DFT results

Calculations on MgAl2S2Se2 (C2) with PET-OMat-S (machine-learned potential) (remark: without LO-TO splitting) yield a maximum zone-center phonon frequency (no LO-TO splitting) of 420 1/cm.
Calculations on InAl2P3 (Pmm2) with PBE yield a mean atomic volume of 23 Å3/atom.